Simulation summary

r2SCAN predicts that TiCu2Au3 (P4/mmm) has a Ti 3d orbital occupancy per atom of 2.9, an occupied Ti 3d band center relative to the Fermi level of -1.92 eV, a Cu 3d orbital occupancy per atom of 9.8, an occupied Cu 3d band center relative to the Fermi level of -2.55 eV, an Au 5d orbital occupancy per atom of 9.7 and an occupied Au 5d band center relative to the Fermi level of -5.00 eV. r2SCAN predicts that Sr2Co2P2N (C2/m) has a bulk elastic modulus of 76 GPa. r²SCAN+U predicts that orthorhombic NiAgLiF4 (Imma) has a net magnetic moment μ of 0.00 μB/atom. r2SCAN gives rocksalt HoSe (Fm-3m) an Im ε_inter at ħω = 3 eV of 1.4 and an Im ε_inter at ħω = 5 eV of 5.1. r2SCAN predicts that cubic CoSrKH6 (F-43m) has a K 3p orbital occupancy per atom of 6.0, an occupied K 3p band center relative to the valence band maximum of -12.46 eV, a Co 3d orbital occupancy per atom of 7.9, an occupied Co 3d band center relative to the valence band maximum of -0.58 eV, a H 1s orbital occupancy per atom of 1.4 and an occupied H 1s band center relative to the valence band maximum of -2.37 eV. r²SCAN+rVV10 gives Ba2CaSb2 (Ibam) an electric field gradient (EFG) V_zz at barium nuclei of -7.96 ×10²¹ V/m², a barium electric field gradient (EFG) asymmetry parameter of 0.71, a Ba quadrupolar coupling constant C_Q (absolute value) of 45.4 MHz, a highest NQR transition frequency for Ba of 24.5 MHz, an electric field gradient (EFG) V_zz at calcium nuclei of 1.57 ×10²¹ V/m² and a calcium electric field gradient (EFG) asymmetry parameter of 0.25. r2SCAN gives Y12Ni6Bi (Im-3) a saturation magnetic polarisation J_s of 0.034 T and a spin polarisation P(E_F) of -20 %. r²SCAN+U predicts that monoclinic CoBaO3 (C2) has a calculated bandgap energy of 0.91 eV.